Calculated properties

Na3Ir4Si4 [I4/mmm] by r²SCAN -> atomic volume 17.6 A^3/atom